Calculated properties

trigonal Ga₂Pd₂ScLa (#164) was studied in PBEsol+SOC, where its density of states within about 0.2 eV of the Fermi energy equals 0.728 states/eV per atom. Within HSE06 hybrid DFT, tetragonal AlCuPd₂ (#139) is found to have a density of states within about 0.2 eV of the Fermi energy of 0.189 states/eV per atom and a ⟨vF⟩ of 12.56 10⁵ m/s. Within r2SCAN meta-GGA, tetragonal Al₆AgTi (#123) is found to have a density of states within about 0.2 eV of the Fermi energy of 0.547 states/eV per atom. Within HSE06 hybrid DFT, Co3Si (Pm-3m) (-0.75% biaxial strain in the (111) plane) is found to have a density of states within about 0.2 eV of the Fermi energy of 0.273 states/eV per atom, a spin polarization around the Fermi energy of -6.02 %, a largest atomic spin magnetic moment of 1.772 μB, a strain energy of 1.681 meV atom⁻¹ and an average in-plane normal stress (+ tensile, − compressive) of -3.163 GPa. Within GGA-PBEsol, hexagonal Ga₂Sr (#191) (lattice parameters set to LaGa₂ values) is found to have a density of states within about 0.2 eV of the Fermi energy of 0.602 states/eV per atom, a ⟨vF⟩ of 4.331 10⁵ m/s, an isotropically averaged Drude plasma energy of 3.930 eV, an intraband plasma frequency ωp (E ∥ ab) of 4.057 eV, a Drude ħω_p (c-axis component) of 3.664 eV and a bulk resistivity × MFP, directional mean of 17.41 10⁻¹⁶ Ω m². SnSi3 (Pmma) (-3% uniaxial strain along [001], other dimensions held) was studied in HSE06 hybrid DFT, where its density of states within about 0.2 eV of the Fermi energy equals 0.062 states/eV per atom. Within r2SCAN meta-GGA, orthorhombic CuMg (#63) is found to have a density of states within about 0.2 eV of the Fermi energy of 0.320 states/eV per atom, a ⟨vF⟩ of 9.792 10⁵ m/s, an isotropically averaged Drude plasma energy of 7.734 eV and a bulk resistivity × MFP, directional mean of 9.036 10⁻¹⁶ Ω m². cubic CaMg₃ (#225) (lattice parameters set to Mg₃La values) was studied in MS-B86bl (remark: doubtful: the k-mesh, or the interpolation on it, may be too coarse), where its density of states within about 0.2 eV of the Fermi energy equals 0.561 states/eV per atom and its ⟨vF⟩ equals 6.669 10⁵ m/s. Within GGA-PBEsol, monoclinic CSi₄ (#12) is found to have a density of states within about 0.2 eV of the Fermi energy of 0.093 states/eV per atom, a Hill shear modulus of 73.85 GPa, a Young's modulus E in the Hill approximation of 183.6 GPa, a Poisson's ratio (Hill) of 0.243, an empirical Vickers hardness estimate of 11.15 GPa and an isotropic aggregate VP of 9.049 km s⁻¹. Within rev-vdW-DF2, YGe3 (Cmcm) (+2.4% biaxial strain in the (010) plane) is found to have a density of states within about 0.2 eV of the Fermi energy of 0.374 states/eV per atom, a strain energy of 10.61 meV atom⁻¹ and an average in-plane normal stress (+ tensile, − compressive) of 3.127 GPa. monoclinic Nb₅W (#12) was studied in WC, where its density of states within about 0.2 eV of the Fermi energy equals 1.221 states/eV per atom. trigonal VRuZr₂N₄ (#156) was studied in HSE06 hybrid DFT, where its density of states within about 0.2 eV of the Fermi energy equals 0.487 states/eV per atom. hexagonal GaHf₄C₂Se (#187) was studied in PBEsol+SOC, where its density of states within about 0.2 eV of the Fermi energy equals 0.218 states/eV per atom. tetragonal Ga₂CuRh (#119) was studied in SCAN+rVV10, where its density of states within about 0.2 eV of the Fermi energy equals 0.228 states/eV per atom and its ⟨vF⟩ equals 8.277 10⁵ m/s. hexagonal AlWTi (#194) was studied in HISS, where its density of states within about 0.2 eV of the Fermi energy equals 0.350 states/eV per atom. hexagonal AlB₂ (#191) ([112̄0] axis strained uniaxially by +2.4%) was studied in SCAN, where its density of states within about 0.2 eV of the Fermi energy equals 0.124 states/eV per atom, its strain energy equals 7.784 meV atom⁻¹ and its applied uniaxial stress (σ > 0 for tension) equals 12.71 GPa.